Computed values

With DFT-PBEsol, we obtain for Sc2ZrFe2Ru4Sb3 in I4/mmm a theoretical density of 9.53 g/cm^3, a ΔE vs. competing phases of 96 meV/atom and a DOS at the Fermi level of 0.14 per eV per atom. With DFT-r2SCAN, we obtain for TiVN2 in Fd-3m a theoretical density of 5.66 g/cm^3, a cohesive energy of 6.35 eV per atom and a DOS at the Fermi level of 0.274 per eV per atom. In the lab, FeTe2 (Pnnm) shows a density of 8.094 g/cm³ (frohbergite, X-ray) and a cohesive energy of 3.02 eV per atom (atomization enthalpy at 298 K, from formation enthalpy). Calculations on marcasite FeTe2 in Pnnm with r2SCAN+rVV10 yield a theoretical density of 8.24 g/cm^3 and a cohesive energy of 3.41 eV per atom. Calculations on NiPd2Cu5 in I4/mmm with DFT-r2SCAN yield a theoretical density of 9.99 g/cm^3, a ΔE vs. competing phases of 45 meV/atom, a cohesive energy of 4.09 eV per atom and a DOS at the Fermi level of 0.50 per eV per atom. With DFT-r2SCAN, we obtain for MgGa4O2 in C2/m (no spin) a theoretical density of 5.11 g/cm^3, a cohesive energy of 3.79 eV per atom and a DOS at the Fermi level of 0.151 per eV per atom. With DFT-r2SCAN, we obtain for Ni7Fe10O24 in P-1 a theoretical density of 5.37 g/cm^3, a ΔE vs. competing phases of 23 meV/atom, a cohesive energy of 5.06 eV per atom and a DOS at the Fermi level of 0.20 per eV per atom. Calculations on HgGa2S2 in P-3m1 with r2SCAN+rVV10 yield a theoretical density of 6.01 g/cm^3, a ΔE vs. competing phases of 7 meV/atom, a cohesive energy of 3.20 eV per atom and a DOS at the Fermi level of 0.07 per eV per atom. With r2SCAN+rVV10, we obtain for BPTeSe3 in P1 a theoretical density of 4.68 g/cm^3, a ΔE vs. competing phases of 93 meV/atom, a cohesive energy of 3.49 eV per atom and a DOS at the Fermi level of 0.08 per eV per atom. Calculations on Co2MnO5(OH) in Cm with DFT-r2SCAN yield a theoretical density of 5.37 g/cm^3, a ΔE vs. competing phases of 18 meV/atom and a cohesive energy of 4.62 eV per atom. With r2SCAN+rVV10, we obtain for Cu2Sn3SiN4 in P21 a theoretical density of 5.15 g/cm^3, a ΔE vs. competing phases of 119 meV/atom, a cohesive energy of 4.48 eV per atom and a DOS at the Fermi level of 0.18 per eV per atom. With DFT-r2SCAN, we obtain for Ag2HfIrO5 in Cmc21 a theoretical density of 9.47 g/cm^3, a ΔE vs. competing phases of 73 meV/atom, a cohesive energy of 5.27 eV per atom and a DOS at the Fermi level of 0.07 per eV per atom. Calculations on ScFeRu2 in Fm-3m with DFT-r2SCAN yield a theoretical density of 8.64 g/cm^3, a ΔE vs. competing phases of 106 meV/atom, a cohesive energy of 5.52 eV per atom and a DOS at the Fermi level of 0.62 per eV per atom. Calculations on Al5N4 in P3m1 with DFT-r2SCAN yield a theoretical density of 3.03 g/cm^3, a ΔE vs. competing phases of 151 meV/atom, a cohesive energy of 5.42 eV per atom and a DOS at the Fermi level of 0.08 per eV per atom. With r2SCAN+rVV10, we obtain for BiMnRhSe4 in Pnma a theoretical density of 7.45 g/cm^3, a ΔE vs. competing phases of 16 meV/atom and a cohesive energy of 3.83 eV per atom. Calculations on InGaV2O6 in Pna21 with r2SCAN+U yield a theoretical density of 5.64 g/cm^3 and a ΔE vs. competing phases of 18 meV/atom. Calculations on VCuSi in P-62m with DFT-r2SCAN yield a theoretical density of 6.11 g/cm^3, a ΔE vs. competing phases of 66 meV/atom, a cohesive energy of 4.73 eV per atom and a DOS at the Fermi level of 0.37 per eV per atom. Calculations on tetragonal Heusler Rh2FeSb with DFT-r2SCAN yield a theoretical density of 10.71 g/cm^3, a ΔE vs. competing phases of 115 meV/atom, a cohesive energy of 4.79 eV per atom and a DOS at the Fermi level of 0.49 per eV per atom. With r2SCAN+rVV10, we obtain for Cu2Sn2O5 in P-1 a theoretical density of 6.98 g/cm^3, a ΔE vs. competing phases of 78 meV/atom, a cohesive energy of 4.67 eV per atom and a DOS at the Fermi level of 0.19 per eV per atom. With DFT-r2SCAN, we obtain for FeGa4 in I-43d a theoretical density of 6.22 g/cm^3, a ΔE vs. competing phases of 64 meV/atom, a cohesive energy of 3.22 eV per atom and a DOS at the Fermi level of 0.22 per eV per atom. Calculations on RaTi2Sb2 in I4/mmm with DFT-r2SCAN yield a theoretical density of 6.35 g/cm^3, a ΔE vs. competing phases of 44 meV/atom, a cohesive energy of 3.93 eV per atom and a DOS at the Fermi level of 0.33 per eV per atom. Calculations on BaGdO in P4/nmm with DFT-r2SCAN yield a theoretical density of 4.93 g/cm^3, a cohesive energy of 4.97 eV per atom and a DOS at the Fermi level of 0.51 per eV per atom. Calculations on Zn7Be7Se10S4 in Cc with DFT-r2SCAN yield a theoretical density of 4.52 g/cm^3, a ΔE vs. competing phases of 40 meV/atom and a cohesive energy of 3.58 eV per atom. Calculations on Cu3PSe2S2 in Pmn21 with DFT-r2SCAN yield a theoretical density of 4.92 g/cm^3, a ΔE vs. competing phases of 19 meV/atom and a cohesive energy of 3.52 eV per atom. With r2SCAN+U, we obtain for BaLaAgFeO5 in P4/nmm a theoretical density of 6.64 g/cm^3, a ΔE vs. competing phases of 35 meV/atom and a DOS at the Fermi level of 0.05 per eV per atom.